With LDA, we obtain for an isolated sheet of NiPdTaTe<sub>3</sub> (P2<sub>1</sub>/m) (2 layers) an electronic DOS in a window of about ±0.2 eV centered on the Fermi energy of 0.401 states/eV per atom.

Calculations on a neutral vacant W site (site 1 of 3) in MoW<sub>3</sub>O<sub>8</sub> (Cm) (36-atom cell, from the pure elements) with AM05 (remark: doubtful: it includes the strain energy of another functional's geometry) yield a defect formation enthalpy ΔH<sub>f</sub> of 0.77 eV.